Computed values

rhombohedral Al3ZnPd4 (R-3m); r²SCAN; shear modulus μ: 52.2 GPa; Young's modulus: 142 GPa; Poisson coefficient: 0.36; density: 8.40 g/cm³; bulk modulus of elasticity: 167 GPa; universal anisotropy index A^U: 2.4
hexagonal CuPdSr2P2 (P-6m2); r²SCAN; density of states at the Fermi energy: 0.19 per eV per atom
CaCu4In (F-43m); r²SCAN; average Bader volume of Ca: 12.2 Å3; average Bader volume of Cu: 14.9 Å3; average Bader volume of In: 21.1 Å3
tetragonal NbCs2OCl5 (I4mm); r²SCAN+rVV10; mean atomic volume: 28.9 Å³/atom
orthorhombic Sc4Y5 (Fmmm); r²SCAN; magnetic moment per atom: 0.21 μ_B/atom
monoclinic CuAgO2 (P21/c); r²SCAN shifted to the HSE06 gap; static refractive index n(0): 3.60; high-frequency dielectric constant ε∞: 12.9; refractive index n (λ = 589 nm): 3.59; long-wavelength refractive-index anisotropy: 1.052; birefringence at a wavelength of 589 nm: 0.795; lowest photon energy with direct absorption coefficient α_dir ≥ 1 μm⁻¹: 1.37 eV
cubic PtCr4Mo (F-43m); r²SCAN; unscreened Drude ħω_p: 3.60 eV; energy of the lowest plasmon mode: 12.43 eV; absorptance averaged over the solar spectrum in the opaque limit: 35 %; visible light transmittance of a 10 nm film: 10 %; mean interband ε″ (800–2500 nm): 61
C12H18Cl4N2 (P-1); r²SCAN+rVV10; occupation n_2p per C atom: 2.9; centre of gravity of the occupied C 2p states with respect to the top of the valence band: -5.09 eV; occupation n_1s per H atom: 0.7; centre of gravity of the occupied H 1s states with respect to the top of the valence band: -5.81 eV; occupation n_2p per N atom: 3.6; centre of gravity of the occupied N 2p states with respect to the top of the valence band: -6.04 eV
triclinic ordered Ba0.5Ca1.5Si5O3N6 (P1); r²SCAN; distance between the nearest silicon and oxygen atoms: 1.61 angstrom; distance between the nearest silicon and nitrogen atoms: 1.65 angstrom; distance between the nearest calcium and oxygen atoms: 2.20 angstrom; distance between the nearest barium and nitrogen atoms: 2.75 angstrom
cubic IrNbTa2 (Fm-3m); r²SCAN (remark: metallic, and in good metals electrons carry most of the heat); Wiedemann–Franz electronic thermal conductivity at 300 K: 51 W/m·K; bulk modulus divided by modulus of rigidity: 2.16; longitudinal sound velocity vL: 5.00 km s⁻¹; shear wave velocity: 2.67 km s⁻¹; mean sound velocity vm: 2.99 km s⁻¹; Debye temperature (ΘD): 348 K; lower limit of lattice thermal conductivity: 0.88 W/m·K
monoclinic NpAg2Y2S6 (C2/m); r²SCAN; distance between the nearest silver and sulfur atoms: 2.51 angstrom; distance between the nearest neptunium and sulfur atoms: 2.69 angstrom; distance between the nearest yttrium and sulfur atoms: 2.74 angstrom
hexagonal vanadium monoselenide (P63/mmc); r²SCAN; bulk elastic modulus: 84 GPa
Rb3La2UTe6 (C2/m); r²SCAN+rVV10; average net Bader charge per Rb atom: 0.78 e; average net Bader charge per La atom: 1.76 e; average net Bader charge per U atom: 1.74 e; average net Bader charge per Te atom: -1.27 e
orthorhombic SnZrTe4 (Cmc21); r²SCAN+rVV10; linear pressure coefficient of Eg: -81.6 meV/GPa; computed band gap volume deformation potential: 1.88 eV; computed hydrostatic deformation potential of the lowest direct gap (dE/d ln V): 2.59 eV; bulk modulus of elasticity: 23.1 GPa
tetragonal Ir4La9RbO24 (I4/m); r²SCAN; me* (DOS): 2.1 m_e; conduction band effective density of states Nc at 300 K: 7.4e+19 cm^-3; gap to the next-higher conduction band in the same spin channel: 0.15 eV; hole effective mass mp*: 6.9 m_e; hole density-of-states effective mass: 3.8 m_e; Nv at 300 K: 1.9e+20 cm^-3
tetragonal Mg2SiSe4 (I-42m); r²SCAN+rVV10; E_f: -1.03 eV/atom
Ba2CuTaO6 (Fm-3m); r²SCAN; Néel point: 237 K; mean-field transition temperature TMF: 323 K; θCW: -306 K; bandwidth of spin-wave excitations: 99 meV; maximum magnon velocity: 69 km s⁻¹
tetragonal Li2RbBN2 (I4/mmm); r²SCAN; convex hull distance ΔE_hull: 4 meV/atom; cohesive energy: 4.08 eV/atom; density: 3.07 g/cm³
brucite magnesium hydroxide; r²SCAN+rVV10; me* (DOS): 0.45 m_e; conduction band effective density of states Nc at 300 K: 7.7e+18 cm^-3; energy of the next conduction band above the lowest one: 3.86 eV; hole effective mass mp*: 4.0 m_e; hole density-of-states effective mass: 7.5 m_e; Nv at 300 K: 5.1e+20 cm^-3
rhombohedral Au4Rb10Se (R-3m); r²SCAN; average Bader volume of Rb: 36.3 Å3; average Bader volume of Au: 65.4 Å3; average Bader volume of Se: 57.8 Å3
triclinic C30H30O4 (P-1); r²SCAN+rVV10; E_f: -0.14 eV/atom
tetragonal In2Ca5Sb (I4/mcm); r²SCAN; total spin magnetic moment with spin-orbit coupling: 0.54 μB per formula unit
rhombohedral Ga2ZnAu4 (R-3m); r²SCAN; occupation n_4p per Ga atom: 2.6; normalized first moment of the occupied Ga 4p projected density of states about EF: -4.12 eV
AgHgSBr (Pmma); r²SCAN+rVV10; density: 6.70 g/cm³; vs experiment: AgHgSBr (orthorhombic): density 6.59 g/cm³ (X-ray density)
hexagonal Mn2Tm (P63/mmc); r²SCAN; E_f: -0.12 eV/atom
hexagonal ZnCu6Pd (P-6m2); r²SCAN; orbital-resolved DOS at EF for Pd 4d (eV⁻¹ per Pd atom): 0.28; orbital-resolved DOS at EF for Cu 3d (eV⁻¹ per Cu atom): 0.10; orbital-resolved DOS at EF for Zn 3d (eV⁻¹ per Zn atom): 0.008
Y6Sb3AsSe2 (C2/m); r²SCAN+rVV10; D(EF) with spin-orbit interaction: 0.28 per eV per atom
Y2Cr3O12 (Pba2); r²SCAN; occupation n_4d per Y atom: 1.0; centre of gravity of the occupied Y 4d states with respect to the top of the valence band: -3.13 eV; occupation n_3d per Cr atom: 3.9; centre of gravity of the occupied Cr 3d states with respect to the top of the valence band: -3.86 eV; occupation n_2p per O atom: 4.7; centre of gravity of the occupied O 2p states with respect to the top of the valence band: -2.26 eV
Ba2InTiTe5 (Cmc21); HSE06; computed smallest direct gap: 1.42 eV; computed Eg^SOC: 1.41 eV
trigonal Cu2PbK3F9 (P-3m1); r²SCAN; magnitude of the spin contribution to the copper magnetic moment in the presence of SOC: 0.74 Bohr magnetons; total spin magnetic moment with spin-orbit coupling: 1.99 μB per formula unit
orthorhombic NiCmO3 (Pnma); r²SCAN+U; E_f: -2.35 eV/atom
MnNiRh14 (P4/mmm); r²SCAN; ħω_p: 5.45 eV; square root of the mean-square Fermi velocity: 3.53 ×10⁵ m/s; product of resistivity and mean free path: 6.64 ×10⁻¹⁶ Ω m²; ωp,min: 4.57 eV; largest intraband plasma frequency: 5.83 eV; best-axis ρλ: 5.97 ×10⁻¹⁶ Ω m²